[HSE06 hybrid DFT] Bi2SbS4 (space group Imma), +1% uniaxial strain along [100]: theoretical band gap = 0.00 eV
[optB86b-vdW] MnLi2SiSe4 (space group I-42m): magnetic moment = 0.62 Bohr magnetons per atom
[r2SCAN meta-GGA] Ir5CrAs (space group P4/mmm), keeping the CrPt5As lattice: density of states N(E) averaged over approximately EF ± 0.2 eV = 0.673 states/eV per atom, spin polarisation in the vicinity of the Fermi level = 26.86 %, largest atomic spin magnetic moment = 1.991 μB
[HSE06+D3(BJ)] As2STe2 (space group P2/m), on the lattice of Sb2STe2: theoretical minimum direct band gap = 0.713 eV
[rev-vdW-DF2] Al6Te2Se3S (space group P3m1), +2% equibiaxial strain in (0001): electron effective mass = 0.40 m₀
[HSE06 hybrid DFT] Pr2SeH4 (space group R-3m): largest atomic spin magnetic moment = 1.897 μB
[MS0] PtLa4SeS2 (space group P2/m): density of states N(E) averaged over approximately EF ± 0.4 eV = 0.652 states/eV per atom
[HSEsol] C4H6O2 (space group Fdd2), at 2 GPa: theoretical minimum direct band gap = 6.271 eV
[DFT (PBEsol)] AlInCu2O4 (space group P2/m), +0.5% equibiaxial strain in (100) (remark: doubtful): directionally averaged hole effective mass (harmonic mean) = 1.156 m₀
[LDA (VWN)] PtMo2VTe8 (space group P2/m): density of states N(E) averaged over approximately EF ± 0.4 eV = 0.678 states/eV per atom, spin polarisation in the vicinity of the Fermi level = 17.55 %, largest atomic spin magnetic moment = 1.419 μB
[r2SCAN+D3(BJ)] BeCdSnO4 (space group I-4) (remark: doubtful): directionally averaged hole effective mass (harmonic mean) = 2.070 m₀
[r2SCAN+rVV10] Cd2SnCuS4 (space group Imm2): theoretical band gap = 0.00 eV